wurtzite aluminum nitride [P63mc], phosphorus-on-aluminum substitution, with the pure elements as reservoirs; rev-vdW-DF2 with HSE06 band edges (remark: not checked against measurements); defect formation energy with EF halfway between the VBM and CBM 3.47 eV; equilibrium charge state for a mid-gap Fermi level 2 e
Langmuir–Hinshelwood step Zn(C2H5)* + RhF6* → Zn(C2H5)F* + RhF5* on Rh(111); harmonic transition-state theory on r2SCAN+rVV10//rev-vdW-DF2 (remark: the same calculation in rev-vdW-DF2 missed its lab check on barriers; the energy of spin polarization is rev-vdW-DF2's; the saddle is only one stage's, and another may be higher; DFT didn't follow the whole path; the slab's lower magnetic state isn't used); log10 of the forward rate coefficient in s⁻¹ per surface site at 200 °C, for unit coverages of the reactants 13.0; log10 of the forward rate coefficient in s⁻¹ per surface site at 300 °C, for unit coverages of the reactants 13.1; log10 of the forward rate coefficient in s⁻¹ per surface site at 400 °C, for unit coverages of the reactants 13.1
rutile-type TiO2–HfO2 superlattice with (101) interfaces, 1 and 1 cation planes in turn, stress-free, space group Pc, the ideal rutile cell's axes; r2SCAN+rVV10 (remark: this method missed its lab check; the cell is polar, so this may be a frozen ferroelectric's response; undoped rutile TiO2 comes out much too soft); soft TO mode frequency for E ∥ a 212 1/cm; ω_soft (E ∥ b) 138 1/cm; soft-mode frequency along the c axis 239 1/cm; relative contribution of the soft mode to the lattice dielectric constant along a 0.74; Δε_soft/ε_ion along b 0.14; soft-mode share of the c-axis lattice permittivity 0.68
BN(CH3)2/Mo(110); r2SCAN+rVV10//rev-vdW-DF2 (remark: the same calculation in rev-vdW-DF2 missed its lab check); reaction energy of formation from gaseous BH3, NH3, CH4 and H2 -0.80 eV
hydroxylated α-Al2O3(0001), with 15.3 bridging OH per nm², band of the bend of CH bonded to two C (mixed with the skeletal bend at CH bonded to two C and Hf; the 4th highest in wavenumber of 7 such; one mode per cell) at the reacting site after the step O-H* + Hf(MeCp)2Me(OMe) → O-Hf(MeCp)2(OMe)* + CH4, 1.4 nm² cell; PBEsol (remark: not checked against measurements; the product may have lower forms); surface-normal component of the infrared intensity per cell 0.0 km/mol
ligand-exchange pathway from WOCl4 + SiH(CH3)3 to WH(O)Cl3 + SiCl(CH3)3 in the gas phase; r2SCAN-D4//ωB97X-D3(BJ) (remark: not checked against measurements); enthalpy change from reactants to products at 298 K -29.0 kJ mol⁻¹
amorphous InGaZnO4, In atom (bonded to 5 O; to 6 O without the defect; 2.37 Å from the defect) at an O vacancy holding one H (charge -1; as H on metal; the missing O was bonded to 2 Ga and 1 Zn; nearest metals In at 2.0 Å, In at 2.1 Å, In at 2.4 Å, Ga at 2.8 Å and Ga at 3.5 Å); r2SCAN (remark: such values missed their lab check, which had only other elements; a learned potential made the glass; it may ionize in a larger cell; metals trap two of the electrons, and in HSE06 such forms are almost never as stable as charge +1); ¹¹⁵In quadrupolar coupling constant C_Q -346 MHz; electric field gradient asymmetry parameter 0.29
the gas-phase reaction Zn(OEt)2 + H2O → Zn(OH)(OEt) + EtOH; PBE0-D3(BJ) (remark: not checked against measurements); reaction enthalpy change, ΔH_rxn (298 K) -1.5 kJ mol⁻¹; ΔrS(298 K, 1 bar) 29 J/(mol K)